DFT results

Compound, Case, Theory, Remark, Harmonic free energy of adsorption at 10 Pa and 200 °C [eV], Harmonic free energy of adsorption at 10 Pa and 300 °C [eV], Harmonic free energy of adsorption at 10 Pa and 400 °C [eV]
CH3NCH2 on N-terminated ε-TaN(10-11), -, RPBE//rev-vdW-DF2, the same calculation in rev-vdW-DF2 missed its lab check on binding energies, -0.81, -0.54, -0.27
SiClF3 adsorbed on Si/Ti-terminated C54-TiSi2(131) (axes a < b < c), -, r²SCAN+rVV10//rev-vdW-DF2, the same calculation in rev-vdW-DF2 missed its lab check on binding energies, 0.49, 0.72, 0.96
SiF4 on the Si-terminated PtSi(011) surface (axes b < a < c), -, r²SCAN+rVV10//rev-vdW-DF2, the same calculation in rev-vdW-DF2 missed its lab check on binding energies, 0.80, 1.01, 1.21
Al(CH3)2Cl/Mo(110), -, RPBE//rev-vdW-DF2, "the same calculation in rev-vdW-DF2 missed its lab check on binding energies; some starts fell apart, so it may be short-lived", 0.60, 0.88, 1.17
Al(hfac)(CH3)2 adsorbed on Rh(111), hfac: hexafluoroacetylacetonate, optB88-vdW//rev-vdW-DF2, "the same calculation in rev-vdW-DF2 missed its lab check on binding energies; a bond is so stretched that an adsorbate may be little more than its pieces; some starts fell apart, so it may be short-lived", -0.98, -0.64, -0.30
N2 adsorbed on the Hf/N termination of HfN(100), -, r²SCAN+rVV10//rev-vdW-DF2, the same calculation in rev-vdW-DF2 missed its lab check on binding energies; the program warned about an electronic state, 0.27, 0.48, 0.69
Al(N(CH3)2)(C2H5)2 adsorbed on Al-terminated Al3Ta(110), -, rev-vdW-DF2, "this method missed its lab check on binding energies; some starts fell apart, so it may be short-lived", -0.53, -0.21, 0.11
CH3Cl adsorbed on Ni-terminated δ-Ni2Si(100) (axes b < a < c), -, RPBE//rev-vdW-DF2, the same calculation in rev-vdW-DF2 missed its lab check on binding energies, 0.86, 1.08, 1.29
"CO2 surface species on an MoSi2(112) slab (tetragonal, Si-terminated)", -, rev-vdW-DF2, this method missed its lab check on binding energies, 0.35, 0.61, 0.86
Ru(CH2CHCHCH2)(PhEt) adsorbed on Ru(10-11), PhEt: ethylbenzene, rev-vdW-DF2, this method missed its lab check on binding energies, -3.74, -3.44, -3.15
CH3/W(110), -, rev-vdW-DF2, this method missed its lab check on binding energies, -1.48, -1.23, -0.98
Cu(hfac)(cod) adsorbed on Al-terminated θ-CuAl2(001), "cod: 1,5-cyclooctadiene, hfac: hexafluoroacetylacetonate", RPBE//rev-vdW-DF2, "the same calculation in rev-vdW-DF2 missed its lab check on binding energies; a bond is so stretched that an adsorbate may be little more than its pieces; some starts fell apart, so it may be short-lived", 0.72, 1.03, 1.34
SiHCl3/Ir(111), -, optB88-vdW//rev-vdW-DF2, "the same calculation in rev-vdW-DF2 missed its lab check on binding energies; some starts fell apart, so it may be short-lived", 0.61, 0.84, 1.07
CH3NH2 adsorbed on the Al/Ir termination of IrAl(110), -, optB88-vdW//rev-vdW-DF2, the same calculation in rev-vdW-DF2 missed its lab check on binding energies, 0.18, 0.43, 0.68
C2H6 adsorbed on the Mo/N-terminated (001) surface of β-Mo2N, -, r²SCAN+rVV10//rev-vdW-DF2, the same calculation in rev-vdW-DF2 missed its lab check on binding energies, 0.59, 0.79, 1.00
CH3NCH2/Al3Ti(110) (Al-terminated), -, optB88-vdW//rev-vdW-DF2, the same calculation in rev-vdW-DF2 missed its lab check on binding energies, -0.06, 0.22, 0.50
CH4/CoSi2(111) (Si-terminated), -, rev-vdW-DF2, this method missed its lab check on binding energies, 0.64, 0.78, 0.92
HCHO adsorbed on the Al/Sc termination of Al3Sc(111), -, r²SCAN+rVV10//rev-vdW-DF2, the same calculation in rev-vdW-DF2 missed its lab check on binding energies, -1.11, -0.85, -0.59
HCl adsorbed on Si-terminated NbSi2(10-12), -, rev-vdW-DF2, this method missed its lab check on binding energies, 0.72, 0.91, 1.10
CH3NNH adsorbed on Pt(111), -, rev-vdW-DF2, this method missed its lab check on binding energies, -0.36, -0.09, 0.16
NHNH adsorbed on the N/Ti termination of TiN(100), -, r²SCAN+rVV10//rev-vdW-DF2, the same calculation in rev-vdW-DF2 missed its lab check on binding energies, -1.02, -0.77, -0.52
SiI4 adsorbed on the Co/Si termination of CoSi(100), -, rev-vdW-DF2, this method missed its lab check on binding energies; an adsorbate has partly split, -2.17, -1.91, -1.66
C2H6* on γ-TiAl(110) with Al termination, -, optB88-vdW//rev-vdW-DF2, the same calculation in rev-vdW-DF2 missed its lab check on binding energies, 0.70, 0.88, 1.06
AlHI2 adsorbed on the Al/Co termination of CoAl(110), -, rev-vdW-DF2, "this method missed its lab check on binding energies; an adsorbate has partly split; some starts fell apart, so it may be short-lived", -2.11, -1.84, -1.57